An O atom (bonded to 4 In at 2.05 to 2.20 Å) in amorphous oxide of In and Zn in the atomic ratio 5:1 (melt-quench model no. 5, without defects) was studied in HSE06 on r2SCAN geometries (remark: such values missed their lab check; a learned potential made the glass), where its quadrupole coupling C_Q of ¹⁷O equals 2.87 MHz. Within r2SCAN+rVV10//rev-vdW-DF2, the reaction SiH3CH3* → SiH2CH3* + H* on Si-terminated CoSi2(111) precovered with 2.7 Me-amd per nm² (1.49 nm² cell, Me-amd: N,N'-dimethylacetamidinate) (remark: the same calculation in rev-vdW-DF2 missed its lab check on clean surfaces' barriers; the layer has a lower arrangement that the search missed; counts from the reactant's rearranged layer; the top may be too high, as its layer is in a higher form than the reactant's) is found to have an energy of the transition state relative to the gas-phase reactant of 0.14 eV. A freestanding [2-1-10]-oriented nanowire, 1.07 nm in diameter, of TaSi2 (P6_222, No. 180) (longitudinal transport at 300 K, one 30-atom Ta10Si20 unit per period) was studied in PBEsol on rescaled r2SCAN geometries (remark: not checked against measurements; partly reconstructed from the ideal cut; functionals differ widely on its moments), where its ballistic conductance (Fermi level shifted by -0.2 eV) equals 4.24 G₀, its ballistic conductance (Fermi level shifted by -0.1 eV) equals 2.97 G₀, its ballistic conductance (Fermi level shifted by +0.1 eV) equals 2.13 G₀ and its ballistic conductance (Fermi level shifted by +0.2 eV) equals 2.85 G₀. Within r2SCAN ΔSCF, Ga on Mg's site next to interstitial H in MgO (Fm-3m) (charge -2, atom: Mg with 1 H at 1.78 Å and 6 O at 2.13 to 2.24 Å, 1.8 Å from the defect) (remark: such values missed their lab check, which had only other elements; the frozen core may make Mg's shifts 10 to 20% too large) is found to have a core-level Mg 2p binding-energy shift (relative to the perfect crystal) of -0.67 eV, an initial-state part of the Mg 2p shift (relative to the perfect crystal) of -0.53 eV and a final-state (screening) part of the Mg 2p shift (relative to the perfect crystal) of -0.14 eV. Within DD-r2SCAN, the strontium–fluorine complex (SrZr–FO) in m-ZrO2 (energetically preferred configuration in each charge state) (remark: not checked against measurements) is found to have a relaxation volume (charge -1, Fermi level at the valence band top) of 13.4 Å³, a relaxation volume (charge -1, Fermi level at the conduction band bottom) of 13.1 Å³, a slope of the formation energy with tensile biaxial strain in the (001) plane (charge -1, Fermi level at the valence band top) of -236 meV/% and a slope of the formation energy with tensile strain under uniaxial stress along [100] (charge -1, Fermi level at the valence band top) of -118 meV/%. The yttrium–magnesium complex (YAl–MgAl) in sapphire (Al2O3) (charge +1, spin 1, about C1 symmetry, nucleus: O with 3 Al at 1.89 to 1.95 Å, 1 O at 2.16 Å and 1 Mg at 2.41 Å, 2.76 Å from the atom with the most spin) was studied in PBEsol on HSE06 geometries, where its isotropic ¹⁷O hyperfine coupling a equals -18.1 MHz, its axial ¹⁷O hyperfine coupling b (A∥ = a + 2b) equals -38.0 MHz, its quadrupole coupling eQVzz/h of ¹⁷O equals -6.62 MHz and its net spin on the atom (in its Voronoi cell) equals 0.493 electrons. Within HSE06 on r2SCAN+rVV10 geometries, layered hexagonal (held flat) AlN with Ga on 4.17% of the cation sites and La on 4.17% of the cation sites (stress-free, one quasi-random Al44Ga2La2N48 cell) (remark: not checked against measurements) is found to have an energy relative to the wurtzite phase of 271.4 meV per formula unit. Within rev-vdW-DF2, an ordered monolayer of the phosphonic acid C12H24F3O3P (R-PO(OH)2 → RPO3H* + ½ H2, R = 12,12,12-trifluorododecyl) on bare Pt(111) substrate (5 molecules/nm², 1 per cell) (remark: this kind of calculation missed its lab check; such tilts were far too large; includes a rearrangement of the surface) is found to have a tilt of the tails from the surface normal of 31 degrees. Within r2SCAN on HSE06 geometries, the lithium–boron complex (Li_i–B_Si) in low quartz (SiO2) (charge -1, spin 1/2, about C1 symmetry, nucleus: O with 2 Si at 1.60 to 1.66 Å, 1.66 Å from the atom with the most spin) (remark: this charge is never the stable one; in a test radical the isotropic part was over 25% off the all-electron value) is found to have an isotropic ¹⁷O hyperfine coupling a of -17.8 MHz and an axial ¹⁷O hyperfine coupling b (A∥ = a + 2b) of -2.03 MHz. polar orthorhombic (Pca21) HfO2 with La on 6.25% of the cation sites and Nb on 6.25% of the cation sites ((001) film at -2% biaxial strain, one quasi-random Hf28La2Nb2O64 cell, uniform polarization reversal through the tetragonal structure) was studied in r2SCAN meta-GGA (remark: the same calculation in r2SCAN+rVV10 missed its lab check; real films switch at far lower fields), where its intrinsic coercive field from the path's steepest slope (forward) equals 13.7 MV/cm and its intrinsic coercive field from the path's steepest slope (backward) equals 14.3 MV/cm. a single W adatom on Cu(111) with Si in a quarter of its top layer was studied in transition-state theory on r2SCAN+rVV10 (remark: not checked against measurements; functionals disagree on its spin; the added element's arrangement is assumed), where its rate per path of hopping in the easiest direction (25 °C) equals 19 s⁻¹, its rate per path of hopping in the easiest direction (100 °C) equals 4000 s⁻¹, its rate per path of hopping in the easiest direction (250 °C) equals 1.7e+06 s⁻¹ and its rate per path of hopping in the easiest direction (400 °C) equals 4.9e+07 s⁻¹. Re4/MoS2 monolayer, freestanding, with 1 in 16 top S atoms vacant (minimum-energy configuration found, non-reacted with the surface) was studied in r2SCAN+rVV10 (remark: this method missed its lab check; rests on an intact structure that is metastable against reacting with the surface), where its energy per atom relative to the bulk metal equals 2.77 eV and its binding energy per atom against free atoms (positive if bound) equals 5.19 eV.